We ran DFT-PBEsol on orthorhombic NiWSi (space group Amm2, no. 38) and found that its electronic DOS in a window of about ±0.4 eV centered on the Fermi energy is 0.592 states/eV per atom.
We ran DFT-PBE on Y2CoZn4Pb4 (space group Pmm2) (+1% biaxial strain in the (010) plane) and found that its electronic DOS in a window of about ±0.4 eV centered on the Fermi energy is 0.506 states/eV per atom, its E_strain is 1.352 meV per atom and its average of the two in-plane principal stresses (tension taken as positive) is 0.859 GPa.
When hexagonal Fe4MnV (space group P-6m2, no. 187) is calculated with DFT-PBEsol (remark: doubtful: the average over energy may be far from the value at the Fermi level itself, and can even change the other way), the electronic DOS in a window of about ±0.4 eV centered on the Fermi energy is 1.394 states/eV per atom.
We ran DFT-PBE on trigonal Nb4Zr2C3N3 (space group P3m1, no. 156) (keeping the Ta2Nb4C3N3 lattice) and found that its electronic DOS in a window of about ±0.4 eV centered on the Fermi energy is 0.302 states/eV per atom.
We ran GFN1-xTB (tight binding) on hexagonal ordered NbS0.5Se1.5 (space group P-6m2, no. 187) and found that its electronic DOS in a window of about ±0.4 eV centered on the Fermi energy is 1.062 states/eV per atom.
When hexagonal Nb5HfN6 (space group P-6m2, no. 187) is calculated with DFT-PBEsol, the electronic DOS in a window of about ±0.4 eV centered on the Fermi energy is 0.240 states/eV per atom.
We ran DFT (LDA) on monoclinic Bi2Sn4Cu5Au (space group Cm, no. 8) (ε_biax = -2.25% in the (001) plane) and found that its electronic DOS in a window of about ±0.4 eV centered on the Fermi energy is 0.378 states/eV per atom.
We ran WC on LiCuTi4S8 (space group F-43m) (+2% uniaxial strain along [111], other dimensions held) (remark: doubtful) and found that its electronic DOS in a window of about ±0.4 eV centered on the Fermi energy is 0.497 states/eV per atom.
When trigonal Al2Nb3TiC2 (space group P-3m1, no. 164) (ε_biax = +2% in the (0001) plane, all other strains zero) is calculated with DFT-PBEsol, the electronic DOS in a window of about ±0.4 eV centered on the Fermi energy is 0.409 states/eV per atom.
We ran rSCAN on trigonal Ge3Ti5C5Sn3 (space group P3m1, no. 156) and found that its electronic DOS in a window of about ±0.4 eV centered on the Fermi energy is 0.472 states/eV per atom.
We ran DFT (LDA) on hexagonal AlB2Sb3 (space group P-6m2, no. 187) and found that its electronic DOS in a window of about ±0.4 eV centered on the Fermi energy is 0.320 states/eV per atom.
When NbTi3O8 (space group Immm) is calculated with GFN1-xTB (tight binding) (remark: doubtful: the average over energy may be far from the value at the Fermi level itself, and can even change the other way), the electronic DOS in a window of about ±0.4 eV centered on the Fermi energy is 0.399 states/eV per atom.